PET-OMAD-S (machine-learned potential) gives HfZrTi2Mo2N6 in Pm, no. 6 (-1% biaxial strain in the (001) plane) a V/N of 10.2 Å³ per atom.

MACE-MPA-0 (machine-learned potential) predicts that zinc metavanadate in C2, no. 5 (+1.5% biaxial strain in the (001) plane) has a V/N of 15.1 Å³ per atom.